Simulation summary

BiSrBaO$_{4}$ (I4mm, #107) by r2SCAN → Fermi-level density of states g(E$_{F}$) in the presence of SOC 0.10 per eV per atom
LaAu2Zn (Cmcm) by r2SCAN → Fermi-level density of states g(E$_{F}$) in the presence of SOC 0.66 per eV per atom
Pt$_{4}$Sr$_{5}$ (Pnma, #62) by r2SCAN → Fermi-level density of states g(E$_{F}$) in the presence of SOC 0.25 per eV per atom
In$_{3}$Au$_{3}$CuPd$_{2}$ (P$\bar{6}$2m, #189) by r2SCAN → Fermi-level density of states g(E$_{F}$) in the presence of SOC 0.27 per eV per atom
RuInSn2 (Cmcm) by r2SCAN → Fermi-level density of states g(E$_{F}$) in the presence of SOC 0.44 per eV per atom
AlZr$_{6}$Sb$_{2}$ (P$\bar{6}$2m, #189) by r2SCAN → Fermi-level density of states g(E$_{F}$) in the presence of SOC 0.30 per eV per atom
SnAg$_{14}$Ge (Amm2, #38) by r2SCAN → Fermi-level density of states g(E$_{F}$) in the presence of SOC 0.26 per eV per atom
MnPtCu2 (I4/mmm) by r2SCAN → Fermi-level density of states g(E$_{F}$) in the presence of SOC 0.35 per eV per atom, cohesive energy including spin-orbit coupling 4.34 eV/atom
In$_{3}$ScY$_{2}$Te$_{6}$ (C2/m, #12) by r²SCAN+rVV10 → Fermi-level density of states g(E$_{F}$) in the presence of SOC 0.06 per eV per atom
Ir$_{2}$LaGeAs (P4/nmm, #129) by r2SCAN → Fermi-level density of states g(E$_{F}$) in the presence of SOC 0.34 per eV per atom
TiHf$_{5}$C$_{6}$ (C2/m, #12) by r2SCAN → Fermi-level density of states g(E$_{F}$) in the presence of SOC 0.13 per eV per atom, cohesive energy including spin-orbit coupling 7.74 eV/atom
SnAlIn (F$\bar{4}$3m, #216) by r2SCAN → Fermi-level density of states g(E$_{F}$) in the presence of SOC 0.21 per eV per atom
PtRh$_{9}$Ni$_{2}$ (P4/mmm, #123) by r2SCAN → Fermi-level density of states g(E$_{F}$) in the presence of SOC 1.11 per eV per atom, cohesive energy including spin-orbit coupling 5.12 eV/atom
IrLa$_{3}$Sb (Pnma, #62) by r²SCAN+rVV10 → Fermi-level density of states g(E$_{F}$) in the presence of SOC 0.76 per eV per atom
La$_{8}$SiSb$_{5}$ (I$\bar{4}$, #82) by r²SCAN+rVV10 → Fermi-level density of states g(E$_{F}$) in the presence of SOC 1.08 per eV per atom
CoThGe (Cmcm, #63) by r2SCAN → Fermi-level density of states g(E$_{F}$) in the presence of SOC 0.70 per eV per atom
Au$_{2}$PtMg$_{8}$ (C2/m, #12) by r2SCAN → Fermi-level density of states g(E$_{F}$) in the presence of SOC 0.34 per eV per atom
MoNbTa$_{2}$Te$_{8}$ (Imm2, #44) by r²SCAN+rVV10 → Fermi-level density of states g(E$_{F}$) in the presence of SOC 0.40 per eV per atom
Ra$_{5}$HO$_{4}$ (C2/m, #12) by r2SCAN → Fermi-level density of states g(E$_{F}$) in the presence of SOC 0.27 per eV per atom
Au$_{4}$RhMg$_{2}$ (I4/mmm, #139) by r2SCAN → Fermi-level density of states g(E$_{F}$) in the presence of SOC 0.35 per eV per atom
DyCuSn (P63/mmc) by r2SCAN → Fermi-level density of states g(E$_{F}$) in the presence of SOC 0.28 per eV per atom
Mg3Sn4 (R-3m) by r2SCAN → Fermi-level density of states g(E$_{F}$) in the presence of SOC 0.42 per eV per atom
InCa$_{2}$SbP (P2$_{1}$/m, #11) by r²SCAN+rVV10 → Fermi-level density of states g(E$_{F}$) in the presence of SOC 0.16 per eV per atom
Zn$_{5}$Au$_{3}$La$_{2}$ (Ibam, #72) by r2SCAN → Fermi-level density of states g(E$_{F}$) in the presence of SOC 0.52 per eV per atom
Zn$_{12}$Au$_{2}$Ag$_{5}$ (C2/m, #12) by r2SCAN → Fermi-level density of states g(E$_{F}$) in the presence of SOC 0.23 per eV per atom
Pd$_{2}$CaSb$_{2}$ (P4/nmm, #129) by r2SCAN → Fermi-level density of states g(E$_{F}$) in the presence of SOC 0.42 per eV per atom
Pd2Pt8Cu (C2/m) by r2SCAN → Fermi-level density of states g(E$_{F}$) in the presence of SOC 1.21 per eV per atom
SnSrGe (P6$_{3}$/mmc, #194) by r2SCAN → Fermi-level density of states g(E$_{F}$) in the presence of SOC 0.13 per eV per atom
TiUTlTe$_{5}$ (Pmma, #51) by r²SCAN+rVV10 → Fermi-level density of states g(E$_{F}$) in the presence of SOC 0.30 per eV per atom
ZnAu$_{3}$Cu$_{6}$ (P2$_{1}$/m, #11) by r2SCAN → Fermi-level density of states g(E$_{F}$) in the presence of SOC 0.28 per eV per atom
Pt$_{9}$Ho$_{2}$Ge$_{3}$ (C2/c, #15) by r2SCAN → Fermi-level density of states g(E$_{F}$) in the presence of SOC 0.34 per eV per atom
Fe5RhIr6 (Cmmm) by r2SCAN → Fermi-level density of states g(E$_{F}$) in the presence of SOC 0.58 per eV per atom, cohesive energy including spin-orbit coupling 5.69 eV/atom